Crystal; Symmetry; System; Theory; Remark; Workfunction [eV]
La2Pt2In; P4/mbm; (100) slab, 7.8 Å film; HSE06 hybrid DFT; -; 2.59
WReS3Se; -; 2D slab; BLYP; doubtful; 4.27
YIr2O6; -; thin (11-20)-oriented layer, about 10 Å thick (on the ordered crystal's own axes), with C for the outermost O; HSE06 hybrid DFT; -; 5.43
LaYSbO2; I4mm; (100) slab, 9.8 Å film; HSE06 hybrid DFT; doubtful; 2.68
Ti5Sb3; I4/mcm; (101) surface, 4.8 Å film; r2SCAN meta-GGA; -; 4.31
ZrTaAlC; P6_3mc; (10-10) slab, 8.2 Å film; HSE12s; -; 4.01
NiPt; -; thin (001)-oriented layer, about 8 Å thick, with Ru for the outermost Ni; r2SCAN meta-GGA; doubtful; 5.37
TiNb2C; P6_3/mmc; (10-10) slab, 8.0 Å film; DFT (PBEsol); -; 3.55
LaNi2Al5; Immm; (010) slab, 7.0 Å film; HSE06 hybrid DFT; -; 3.89
Pd8AuIn2; Immm; (010) slab, 10.6 Å film; BLYP; doubtful; 4.58
Ag5Al4; I4/mmm; (110) slab, 12.3 Å film; HISS; -; 4.48
PtSeTe; P3m1; (11-20) slab, 5.9 Å film; DFT (PBEsol); -; 5.13